Computed values

compound	symmetry	system	method	remark	d_min(Mg–N), q = +2 [angstrom]	d_min(Mg–N), q = +1 [angstrom]	d_min(Mg–N), q = 0 [angstrom]	d_min(Mg–N), q = -1 [angstrom]	d_min(Mg–N), q = -2 [angstrom]
GaAl7N8	Cm	interstitial Mg, an ordered alloy	r2SCAN meta-GGA	this charge state isn't settled	2.01	2.02	2.06	1.98	2.05